* Sr2CoPdN (P4/mmm, no. 123), Ba at the Sr position (Ba_Sr), 1/12 substitution: LDA (remark: doubtful: it includes the strain energy of another functional's geometry) substitution energy 0.3 eV
* CsBeCl3 (C2/m, no. 12), Se at the Cl position (Se_Cl) (3-fold site), 1/18 substitution: SCAN+rVV10 (remark: doubtful: it includes the strain energy of another functional's geometry) substitution energy 2.9 eV